Q: What does r²SCAN give for Al3 Cu1 Pt1 (R3m, rhombohedral) (pressurized to 2.5 GPa)?
A: The calculated electronic band gap is 0.0 eV.

Task: estimate the GLLB-SC result for CuAlSSe (I212121) (+3% biaxial strain in the (010) plane, other dimensions held).
Answer: calculated electronic band gap 2.8 eV

Q: What does GGA-PBEsol give for ordered Co3Si0.5Ge1.5 (Cm, monoclinic) (uniaxial [001] strain of -3.6%, laterally clamped)?
A: The calculated electronic band gap is 0.0 eV.

Q: What does HSE06 give for Mn2NiO8 (P-3) (spins up-up-down)?
A: The calculated electronic band gap is 2.0 eV.

Task: estimate the GGA-PBEsol result for Co2 Mn3 Ni4 Pt3 (P2/m, monoclinic) (shear strain of +3.38% between the [100] and [010] directions).
Answer: calculated electronic band gap 0.0 eV

Q: What does HSE06 give for Al1 C3 Hf4 (P6_3/mmc, hexagonal)?
A: The calculated electronic band gap is 0.0 eV.

Task: estimate the HSE06 result for Ag1 Ba1 O4 P1 (I-4, tetragonal).
Answer: calculated electronic band gap 4.2 eV

Task: estimate the LDA result for C40 niobium disilicide (P6_222, hexagonal) (under biaxial strain of +3% in the (10-10) plane).
Answer: calculated electronic band gap 0.0 eV
Experiment gives unstrained NbSi2 (P6222) a band gap of 0 eV (a metal, no gap).